Simulation summary

Within GGA-PBEsol, wurtzite GaAs (space group P6₃mc) is found to have a lowest zone-center optical phonon frequency (negative if imaginary) of 56.71 cm-1.

Within r²SCAN, wurtzite SnC (space group P63mc) is found to have a lowest zone-center optical phonon frequency (negative if imaginary) of 101.9 cm-1.